supported Ru_2 cluster on Mo(110) with a half-monolayer (2×1) adlayer of O in 3-fold hollows, lowest energy found, reactions with the surface allowed by RPBE (remark: the same calculation in r2SCAN+rVV10 missed its lab check; may include a change of the surface itself; it reacts with the surface, and a lower structure may well be missing) -> binding energy per atom relative to isolated adatoms (positive = bound) 0.63 eV, energy per atom relative to the bulk metal 1.19 eV, binding energy per atom relative to free atoms (positive = bound) 4.78 eV